formula & functional & shortest nearest-neighbor distance across the interface [Å] & interfacial dipole shift [eV] \\
\hline
rhombohedral Ni$_3$Se$_2$(01$\bar{1}$2) deposited on rhombohedral GeSb$_2$Te$_4$(0001) & r²SCAN+rVV10 & 3.30 & 0.21 \\
tetragonal WSi$_2$(110) deposited on hexagonal Na$_3$As(0001) & r²SCAN+rVV10 & 2.51 & 2.39 \\